Computed values

PBEsol gives Zr3AuGa5 (P-62m) (remark: without LO-TO splitting) an ω_max(Γ) of 223 cm-1.
PET-OMat-S (machine-learned potential) predicts that AgMg2BO4 (I-42m) (remark: without LO-TO splitting) has an ω_max(Γ) of 831 cm-1.
rVV10 gives Hf2ZrSnSe8 (P3m1) (remark: without LO-TO splitting) an ω_max(Γ) of 245 cm-1.
PET-OMAD-S (machine-learned potential) gives ordered In0.25Ga0.75P0.5Sb0.5 (R3m) (remark: without LO-TO splitting) an ω_max(Γ) of 344 cm-1.
PBEsol gives HfV2N (P4/nmm) (same cell size and shape as TiV2N) (remark: without LO-TO splitting) an ω_max(Γ) of 672 cm-1.
HSE06 predicts that PdCu4Sb (F-43m) (at 12 GPa) (remark: without LO-TO splitting) has an ω_max(Γ) of 367 cm-1.
PBEsol gives Sr2FeO3 (Immm) (remark: without LO-TO splitting) an ω_max(Γ) of 574 cm-1.
PBEsol predicts that AgInGa4S4Se4 (P-42m) (+1.5% shear strain between [110] and [001]) (remark: without LO-TO splitting) has an ω_max(Γ) of 337 cm-1.
r²SCAN+D3(BJ) gives gold difluoride (Cmce) (+1% uniaxial strain parallel to [001]) (remark: without LO-TO splitting) an ω_max(Γ) of 492 cm-1.
MACE-MPA-0 (machine-learned potential) gives ordered CdSe0.6Te0.4 (R3m) (-0.75% uniaxial strain parallel to [0001]) (remark: without LO-TO splitting) an ω_max(Γ) of 180 cm-1.
HSE06 gives Pd5Al (C2/m) (remark: without LO-TO splitting) an ω_max(Γ) of 235 cm-1.
rev-vdW-DF2 predicts that In2SeCl4 (I4/mmm) (remark: without LO-TO splitting) has an ω_max(Γ) of 247 cm-1.
r2SCAN predicts that Sn3Pb3S2Se4 (C2) (-0.5% biaxial strain in the (010) plane) (remark: without LO-TO splitting) has an ω_max(Γ) of 201 cm-1.
PBEsol gives In2Al5As4Bi3 (R3m) (remark: without LO-TO splitting) an ω_max(Γ) of 350 cm-1.
r2SCAN predicts that Hg4LaCd (P4/mmm) (same cell size and shape as Mg4LaCd) (remark: without LO-TO splitting) has an ω_max(Γ) of 104 cm-1.
PBEsol predicts that ordered In0.5GaAl0.5O3 (R-3) (remark: without LO-TO splitting) has an ω_max(Γ) of 676 cm-1.